Simulation summary

Calculations on gaseous Ru(NH2)F4 with PBE0-D3(BJ)//ωB97X-D3(BJ) yield an energy of the quartet relative to the doublet of 16.1 kJ/mol.
Calculations on gaseous Rh(CH3CH2O)F5 with ωB97M-V//ωB97X-D3(BJ) (remark: spin-contaminated; a ground state's spin is unsure; a species has a lower, rearranged form) yield an energy of the quartet relative to the doublet of 0.7 kJ/mol.